First-principles data

| crystal | case | functional | remark | result |
|---|---|---|---|---|
| loss of one H atom from adsorbed CH$_{3}$CH(CH$_{3}$)OH to the Ir(111) surface, leaving CH$_{3}$CH(CH$_{3}$)O* and H*, at a chlorine precoverage of 7.8 atoms per nm² | in-plane cell area 1.03 nm² | rev-vdW-DF2 | this method missed its lab check on clean surfaces' barriers; the layer rearranges into a higher form than its reference, and a lower one may exist; the barrier may be too high, as the path starts above the reactants' lowest state; the search may have missed a lower arrangement of the layer | forward barrier E$_{a}$,fwd, referenced to the adsorbed reactant 1.30 eV |
| Rh(CH$_{2}$CHCH$_{2}$)(CO)$_{2}$* → Rh(CH$_{2}$CHCH)(CO)$_{2}$* + H* on Rh(111) precovered with 2.0 CH$_{2}$CHCH$_{2}$/nm² | in-plane cell area 1.01 nm² | RPBE//rev-vdW-DF2 | - | forward barrier E$_{a}$,fwd, referenced to the adsorbed reactant 1.11 eV; apparent activation barrier, referenced to the gas-phase reactant -0.11 eV; coverage-induced shift of the transition-state energy from its clean-surface value, both relative to the gas phase 0.31 eV |
| dissociation of SiClF$_{3}$* into SiF$_{3}$* and Cl* on the Si-terminated HfSi(210) surface (lattice parameters b < c < a) | - | optB88-vdW//rev-vdW-DF2 | the same calculation in rev-vdW-DF2 missed its lab check | forward barrier E$_{a}$,fwd, referenced to the adsorbed reactant 0.20 eV; apparent activation barrier, referenced to the gas-phase reactant -0.34 eV |
| loss of one O atom from adsorbed MoO$_{2}$Cl$_{2}$ to the Mo(321) surface, leaving MoOCl$_{2}$* and O*, at a boron precoverage of 16.2 atoms per nm² | in-plane cell area 1.11 nm² | r²SCAN+rVV10//rev-vdW-DF2 | the same calculation in rev-vdW-DF2 missed its lab check on clean surfaces' barriers; it may split as it lands; the search may have missed a lower arrangement of the layer | forward barrier E$_{a}$,fwd, referenced to the adsorbed reactant 1.22 eV |
| the reaction SiCl3* → SiCl2* + Cl* on Si-terminated NiSi2(111) precovered with 7.8 O per nm² | 1.15 nm² cell | rev-vdW-DF2 | this method missed its lab check on clean surfaces' barriers; the surface itself rearranges; the layer rearranges into a lower form than its reference; the layer has a lower arrangement that the search missed; counts from the reactant's rearranged layer; the search may have missed a lower arrangement of the layer; may include a further rebuilding of the surface | forward barrier E$_{a}$,fwd, referenced to the adsorbed reactant 0.25 eV |
| reaction Zr(cyclo[CCHCHCHCH])Cl3* → ZrCl3* + cyclo[CCHCHCHCH]* on Al-terminated D023-ZrAl3(110) | - | optB88-vdW//rev-vdW-DF2 | the same calculation in rev-vdW-DF2 missed its lab check | forward barrier E$_{a}$,fwd, referenced to the adsorbed reactant 1.39 eV |
| reaction Mo(N(CH3)2)4* → Mo(CH3NCH2)(N(CH3)2)3* + H* on Si-terminated tetragonal MoSi2(112) precovered with 3.6 N(CH3)2 per nm² | in-plane cell area 1.65 nm² | r²SCAN+rVV10//rev-vdW-DF2 | the same calculation in rev-vdW-DF2 missed its lab check on clean surfaces' barriers | forward barrier E$_{a}$,fwd, referenced to the adsorbed reactant 1.03 eV; apparent activation barrier, referenced to the gas-phase reactant 0.21 eV |
| CCCHCC* → CCHCC* + C* on Al/Cu-terminated θ-CuAl$_{2}$(101) | - | optB88-vdW//rev-vdW-DF2 | the same calculation in rev-vdW-DF2 missed its lab check; the saddle has no imaginary mode on a rigid slab; the barrier may be too low, as DFT didn't follow the whole path | forward barrier E$_{a}$,fwd, referenced to the adsorbed reactant 1.63 eV |
| reaction Ru(dmpd)2* → Ru(CH3C(CH)CHC(CH2)CH3)(dmpd)* + H* on Ru(0001) | dmpd: 2,4-dimethylpentadienyl | RPBE//rev-vdW-DF2 | the reactant is unbound in this method, so this means little | forward barrier E$_{a}$,fwd, referenced to the adsorbed reactant 0.35 eV |
| decomposition of chemisorbed or physisorbed CoH(PF$_{3}$)$_{4}$ to surface-bound Co(PF$_{3}$)$_{4}$ and H on Co/Si-terminated CoSi$_{2}$(110) | - | optB88-vdW//rev-vdW-DF2 | the same calculation in rev-vdW-DF2 missed its lab check | forward barrier E$_{a}$,fwd, referenced to the adsorbed reactant 0.54 eV; apparent activation barrier, referenced to the gas-phase reactant -0.21 eV |
| reaction [CH3][N]1[SiH]2[N]([CH3])[C]12[CH3]* → cyclo[C(CH3)N(CH3)SiHN(CH3)]* on Ni/Si-terminated NiSi(010) (axes b < a < c) | - | r²SCAN+rVV10//rev-vdW-DF2 | the same calculation in rev-vdW-DF2 missed its lab check; a pose with a barely broken bond is lower; it probably has a faster way to split; an earlier saddle may be higher; further bonds break past the saddle; the top lies below the separated reactants or products | forward barrier E$_{a}$,fwd, referenced to the adsorbed reactant -0.05 eV |
| reaction Cu(acac)2* → Cu(acac)* + acac* on Al/Cu-terminated η2-CuAl(001) (axes b < c < a) | acac: acetylacetonate | optB88-vdW//rev-vdW-DF2 | the same calculation in rev-vdW-DF2 missed its lab check; it probably has a faster way to split | forward barrier E$_{a}$,fwd, referenced to the adsorbed reactant 0.28 eV; apparent activation barrier, referenced to the gas-phase reactant -4.42 eV |